First-principles data

crystal	system	theory	remark	²⁹Si HFC A_xx (principal value of smallest magnitude) [MHz]	²⁹Si A-tensor principal component of second-largest magnitude [MHz]	silicon-29 hyperfine interaction along the principal axis of strongest coupling [MHz]
Si	pair made of vanadium in an interstitial position and an Au substitutional, charge -1, spin 3/2, about C3v symmetry, nucleus: Si with 4 Si at 2.34 to 2.36 Å, 5.97 Å from the atom with the most spin, mean of 3 alike	hybrid DFT (HSE06)	sensitive to the k-mesh; the isotropic part lacks core polarization	-4.18	-4.23	-5.29